Q: What does HSE06 on r2SCAN geometries give for an O atom (bonded to 1 In, 2 Ga and 1 Zn at 1.90 to 2.47 Å) in InGaZnO₄ quenched into the amorphous state at 270 K ps⁻¹ (defect-free, quenched sample 1) (remark: such values missed their lab check; a learned potential made the glass)?
A: The quadrupole coupling C_Q of ¹⁷O is 2.80 MHz.